ScZrPd2 (space group P4/mmm) by r2SCAN => unsigned quadrupole coupling constant (QCC) of Zr 3.57 MHz, Zr NQR frequency ν_NQR (highest line) 1.07 MHz, palladium electric field gradient (Vzz) 1.45 ×10²¹ V/m², electric field gradient asymmetry η at the palladium nucleus 0.21, unsigned quadrupole coupling constant (QCC) of Pd 23.2 MHz, Pd NQR frequency ν_NQR (highest line) 6.88 MHz
tantalum gallium silicide (Ta5GaSi2) (space group No. 140) by r2SCAN => perceptual lightness L* 76, CIELAB a* 1, CIELAB yellow-blue coordinate b* 4, C* value in CIELAB color space 4
SrMg5Ag2 intermetallic (space group No. 71) by r2SCAN => ωp 5.79 eV, Fermi velocity vF (rms) 8.12 ×10⁵ m/s, interconnect figure of merit ρλ 12.6 ×10⁻¹⁶ Ω m², minimum plasma energy ħω_p 5.49 eV, maximum plasma energy ħω_p 6.23 eV, figure of merit ρλ along the optimal transport axis 11.1 ×10⁻¹⁶ Ω m²
SrMgVF6 (space group P-31c) by r²SCAN+U shifted to the HSE06 gap => long-wavelength index of refraction 1.44, high-frequency dielectric constant 2.07, index of refraction at 589 nm 1.45, optical birefringence (λ → ∞) 0.001, double refraction for 589 nm light 0.001, Abbe number Vd 87
alluaudite-like Na3In2(PO4)3 by r2SCAN => G 46.1 GPa, E-modulus 118 GPa, Poisson ratio (ν) 0.28, mass density 4.04 g/cm³, bulk modulus B 88.0 GPa, A^U 0.39; vs lab value: density = 4.048 g/cm³ (monoclinic, X-ray density)
cesium thallium lanthanum fluoride (CsTl2LaF6) (space group No. 146) by r2SCAN => mean Bader basin volume V_Bader of Cs 37.0 Å^3, mean Bader basin volume V_Bader of Tl 33.1 Å^3, mean Bader basin volume V_Bader of La 20.3 Å^3, mean Bader basin volume V_Bader of F 18.2 Å^3
Y4GeSiS2 (space group No. 119) by r2SCAN => germanium electric field gradient (Vzz) -0.54 ×10²¹ V/m², electric field gradient asymmetry η at the germanium nucleus 0.00, unsigned quadrupole coupling constant (QCC) of Ge 2.56 MHz, Ge NQR frequency ν_NQR (highest line) 0.426 MHz, silicon electric field gradient (Vzz) -0.39 ×10²¹ V/m², electric field gradient asymmetry η at the silicon nucleus 0.00
magnesium tantalum molybdenum oxide (MgTaMoO6) (space group No. 102) by r²SCAN+U => unsigned quadrupole coupling constant (QCC) of Ta 1700 MHz, Ta NQR frequency ν_NQR (highest line) 344 MHz, molybdenum electric field gradient (Vzz) 4.60 ×10²¹ V/m², electric field gradient asymmetry η at the molybdenum nucleus 0.45, unsigned quadrupole coupling constant (QCC) of Mo 2.45 MHz, Mo NQR frequency ν_NQR (highest line) 0.709 MHz